First-principles data

Formula & Space group & Case & Method & Remark & Result \\
\hline
LaPb3 & #221 & - & DFT-PBE & - & electronic density of states near the Fermi level (within about 0.2 eV) 0.686 states/eV per atom \\
AuCl6Cs2P & #123 & - & DFT-PBEsol & doubtful: the k-mesh, or the interpolation on it, may be too coarse & electronic density of states near the Fermi level (within about 0.2 eV) 0.129 states/eV per atom \\
CuGaCd & Pmmm & -2.25% biaxial strain in the (001) plane & DFT-PBE & - & electronic density of states near the Fermi level (within about 0.2 eV) 0.301 states/eV per atom; mean Fermi speed 10.59 10⁵ m/s \\
GaIn2S3 & #71 & +0.75% biaxial strain in the (001) plane & DFT-PBEsol & - & electronic density of states near the Fermi level (within about 0.2 eV) 0.314 states/eV per atom \\
NaLaAl2Ge2 & Pmm2 & - & DFT-PBEsol & - & electronic density of states near the Fermi level (within about 0.2 eV) 0.350 states/eV per atom \\
Te4Ti3 & #12 & -0.5% biaxial strain in the (001) plane & DFT-PBE & - & electronic density of states near the Fermi level (within about 0.2 eV) 0.902 states/eV per atom; strain-induced change in total energy 0.460 meV per atom; mean in-plane stress σ_∥ (positive = tensile) -0.603 GPa \\
CrN2Nb & #123 & -1.5% uniaxial strain along [100] & DFT-r2SCAN & - & electronic density of states near the Fermi level (within about 0.2 eV) 0.426 states/eV per atom; mean Fermi speed 6.192 10⁵ m/s; electron spin polarization in an energy window around E_F 10.08 %; largest local spin magnetic moment μ_spin 2.825 μ_B \\
Ge-IV & - & - & DFT-PBE & - & electronic density of states near the Fermi level (within about 0.2 eV) 0.177 states/eV per atom \\
CCu3Se & #47 & +1.5% uniaxial strain along [100] & PBE+D3(BJ) & - & electronic density of states near the Fermi level (within about 0.2 eV) 0.782 states/eV per atom \\
C4GeHf2Si3 & #160 & - & DFT-PBE & - & electronic density of states near the Fermi level (within about 0.2 eV) 0.174 states/eV per atom \\
C2VW & #25 & - & TPSS & - & electronic density of states near the Fermi level (within about 0.2 eV) 0.730 states/eV per atom; mean Fermi speed 3.011 10⁵ m/s \\
Cl2N2NiZn & #38 & at 2 GPa & DFT-PBE & - & electronic density of states near the Fermi level (within about 0.2 eV) 0.421 states/eV per atom \\
AsCeIr & #194 & on the lattice of CeNiAs & DFT-PBEsol & doubtful & electronic density of states near the Fermi level (within about 0.2 eV) 1.054 states/eV per atom \\
rock-salt AsSn & #225 & - & DFT-PBEsol & - & electronic density of states near the Fermi level (within about 0.2 eV) 0.335 states/eV per atom; mean Fermi speed 14.29 10⁵ m/s \\
ReS4V & #187 & +3% biaxial strain in the (0001) plane & PBE+D3(BJ) & - & electronic density of states near the Fermi level (within about 0.2 eV) 0.891 states/eV per atom; strain-induced change in total energy 11.53 meV per atom; mean in-plane stress σ_∥ (positive = tensile) 4.308 GPa \\
Se2V & #164 & - & PBE+D3(BJ) & - & electronic density of states near the Fermi level (within about 0.2 eV) 0.709 states/eV per atom; mean Fermi speed 3.229 10⁵ m/s; electron spin polarization in an energy window around E_F 0.29 % \\